Calculated properties

With r2SCAN+D3(BJ), we obtain for a neutral Sn-on-Pt antisite (next to 6 Se) in SnPt2S2Se4 [Cm] (36-atom cell) a calculated max. energy gap near EF of 0.772 eV and a calculated energy of the lowest unoccupied state relative to the highest occupied state of 0.772 eV.
Calculations on Ca substituting for Mg (site 3 of 3) in Mg9In4 [I4/m] (1 in 27) with HSE12s yield a DOS near EF (about ±0.4 eV) of 0.358 states/eV per atom.
With HSE12, we obtain for neutral Si_{Sn} in Zr5Sn3Si [P6_3/mcm, #193] (supercell of 36 atoms) a DOS near EF (about ±0.4 eV) of 0.411 states/eV per atom.
With r2SCAN+SOC, we obtain for neutral V_{Mo} in Ta2W3MoN6 [P3m1, #156] (48-atom host supercell, chemical potentials taken from the elemental phases) (remark: doubtful: it includes the strain energy of another functional's geometry) a ΔEf of 0.38 eV.